First-principles data

Calculations on LaThIr₆B₄ (P6/mmm, #191) with GGA-PBEsol yield a bulk modulus B of 262 GPa.
With GGA-PBE, we obtain for Hg(Al) in InAlS₃ (R3̄, #148) (1/6 substitution) an a-axis length of 6.401 Å, a unit cell dimension c of 17.43 Å, a ⟨d⟩ from the doped site to its 6 NNs of 2.665 Å and a volumetric strain based on volume per atom of 2.662 %.
Calculations on a film with its surfaces parallel to the (001) planes of CaMoO₄ (approx. thickness 8 Å, S instead of the outermost O) with DFT-LDA yield an electron affinity (EA) of 5.07 eV.
Calculations on Sb(W) in WMoS₂Se₂ (P6̄m2, #187) (1/4 substitution) with PBE+D3(BJ) (remark: doubtful) yield a total spin magnetic moment of the cell of 0.164 μ_B and a maximum site-projected spin moment of 0.030 μ_B.
With GGA-PBEsol, we obtain for the (10-10) surface of C14 ZrMn2 (P63/mmc) (8.4 Å film) an E_surf of 2.62 J/m^2.
With BLYP, we obtain for Ba₂SrSn₃O₉ (P3̄m1, #164) a theoretical maximum bandgap in the neighbourhood of the Fermi energy of 0.683 eV and a theoretical highest occupied to lowest unoccupied eigenvalue gap of 0.683 eV.
Calculations on a film with its surfaces parallel to the (101̄0) planes of MgCd₂Zn₃O₆ (t_film ≈ 10 Å, surface ∥ parent {11-20}_hex, Cu replacing the outermost Cd) with r2SCAN meta-GGA yield a VBM depth below vacuum of 6.18 eV.
Calculations on the (11-20) surface of SnSi2Ge3 (P3m1) (4.1 Å film, hydrogen-capped) with r2SCAN meta-GGA yield a centre-to-centre vertical distance between the film's highest and lowest atoms other than hydrogen of 2.194 Å and a minimum interatomic distance excluding H atoms of 2.380 Å.
Calculations on the (10-10) surface of PtBi2 (P31m) (11.6 Å film) with r2SCAN+SOC yield a D(E) averaged from about 0.2 eV below to about 0.2 eV above E_F of 0.440 states/eV per atom.
With optB86b-vdW, we obtain for the (11-20) surface of Si2CGe (R3m) (6.9 Å film) (remark: doubtful: it includes the strain energy of another functional's geometry) an E_surf of 0.77 J/m^2.
With HSE06@PBE, we obtain for the (112̄0) surface plane of InGa₂P₃ (P3m1, #156) (3.9 Å thin film) a theoretical band gap E_g of 2.54 eV.
With DFT-LDA, we obtain for a nanosheet of TiOBr (Pmmn, #59) (2-layer slab) a D(E) averaged from about 0.2 eV below to about 0.2 eV above E_F of 0.562 states/eV per atom.
Calculations on MgSnBi₂ (R3m, #160) with GGA-PBE yield a D(E) averaged from about 0.2 eV below to about 0.2 eV above E_F of 0.206 states/eV per atom and a ⟨v_F⟩ of 4.038 10⁵ m/s.
Calculations on the (001) surface plane of CaI₂ (Pnnm, #58) (6.8 Å thin film) with r2SCAN meta-GGA yield a nearest-neighbor distance averaged over all atoms of 3.040 Å, a film thickness (nucleus to nucleus) of 4.763 Å and a shortest nearest-neighbor distance of 3.029 Å.
With PW91, we obtain for the (100) surface plane of GeSiO₄ (Cmmm, #65) (12.3 Å thin film) (remark: doubtful: it includes the strain energy of another functional's geometry) an E_surf of 1.00 J/m^2.
With GGA-PBE, we obtain for the (100) surface plane of PdAu (P4/nmm, #129) (8.6 Å thin film) an E_surf of 1.26 J/m^2.